Calculations on Ba3ZnHgP4 (Cm) with DFT (PBEsol) yield a calculated bandgap of 0.00 eV. With HSE06 hybrid DFT, we obtain for the Hf2CN4 (10-11) surface (P-3m1) (5.7 Å film) a calculated bandgap of 3.94 eV.